Simulation summary

HISS+SOC run on stannite HgCu₂SiTe₄, biaxial ε_∥ = +1%, (110) plane finished: theoretical band gap = 0.9 eV
HSE run on ZnPdZr₄ in P4/mmm finished: density of states within about 0.2 eV of the Fermi level = 0.515 states/eV per atom
PET-OMAD-S (machine-learned potential) run on In₃P₂Sb in Cm finished: elastic Debye temperature = 237.2 K
LDA run on In₂La₃Si in P3̄m1 (remark: doubtful: it includes the strain energy of another functional's geometry) finished: energy of formation = -0.5 eV per atom
rVV10 run on Mo₃S₃Se₂Te in Cm, biaxial ε_∥ = -0.75%, (001) plane finished: theoretical band gap = 0.8 eV
PET-OMat-S (machine-learned potential) run on Pt₂LaMg₂ in I4/mmm (remark: without LO-TO splitting) finished: top optical phonon = 318 cm⁻¹
HSE run on InNaK₂I₄ in P2/m, +1.5% [010] uniaxial strain finished: theoretical band gap = 3.5 eV
HSE run on Pd₂Ta in Cmcm, biaxial ε_∥ = +1.6%, (001) plane (remark: doubtful) finished: density of states within about 0.2 eV of the Fermi level = 0.321 states/eV per atom, energy relative to the unstrained cell = 10.84 meV/atom, mean in-plane stress, positive in tension = 6.691 GPa